At the r2SCAN+rVV10 with HSE06 band edges level, a cubic aluminum arsenide (110)/tetragonal silver aluminum telluride (101) junction shows a valence band offset E_v(AlAs) − E_v(AgAlTe₂) of -0.0356 eV and a conduction band offset E_c(AlAs) − E_c(AgAlTe₂) of -0.0178 eV.